Computed values

compound & system & theory & remark & result \\
\hline
aqueous [TaF2(OH)3(H2O)] & distorted octahedral, singlet & B3LYP-D4/C-PCM with no outer waters & - & distance from the most positive H to its bonded O atom 0.972 Å; vibrational zero-point energy 172.2 kJ/mol; coordination number of tantalum 6 \\
free-standing rock-salt (Fm-3m) GaN(110) slab with 3 cation layers & pristine surface & LDA on r2SCAN+rVV10 geometries & not checked against measurements; unsure, as the film's gap is nearly or fully closed in r2SCAN+rVV10 & surface energy γ (mean of both faces) 2.4 J/m2; excess energy over wurtzite bulk (P63mc) 2144.9 meV per cation; unsigned vacuum potential jump ΔV$_{vac}$ between opposite faces 0.00 eV \\